[one-shot HSE06 on r²SCAN+rVV10 orbitals and geometries] a free-standing (001) film of 6 cation layers cut from polar orthorhombic (Pca21) HfO2, polar axis c, with 1 H2O taken up on each face and 1 × (H⁺ taken off on the positive face and H⁺ added on the negative face) per 26 Å² cell (remark: this method missed its lab check; sensitive to the arrangement of H; the k-mesh can miss a band edge): ionisation energy (from the bulk band edge, polarization's positive face) = 7.70 eV, ionisation energy (from the bulk band edge, polarization's negative face) = 6.46 eV